Crystal  Space group  System  Functional  Remark  Result
MnFeAl  P4/nmm  -  r2SCAN meta-GGA  -  electron occupation of the 3d subshell per manganese atom 5.6; barycentre of the filled part of the Mn 3d band referenced to the Fermi energy -3.27 eV; electron occupation of the 3d subshell per iron atom 6.8; barycentre of the filled part of the Fe 3d band referenced to the Fermi energy -2.58 eV; electron occupation of the 3p subshell per aluminum atom 2.7; barycentre of the filled part of the Al 3p band referenced to the Fermi energy -3.79 eV
Ba2PtIn  Cm  -  r2SCAN+rVV10  -  ρ × λ (worst axis) 35.4 ×10⁻¹⁶ Ω m²
VCrRuSi  F-43m  99Ru Mössbauer spectrum  r2SCAN meta-GGA  -  Ru isomer shift relative to Ru metal -0.17 mm/s; Ru quadrupole coupling constant 0.00 mm/s
GdPdSn  Pnma  -  r2SCAN meta-GGA  metallic, and in good metals electrons carry most of the heat  bulk-to-shear modulus ratio 2.49; longitudinal sound velocity 3.97 km/s; S-wave velocity VS 2.03 km/s; average acoustic velocity 2.27 km/s; Debye temperature θD 240 K; minimum lattice thermal conductivity 0.56 W m-1 K-1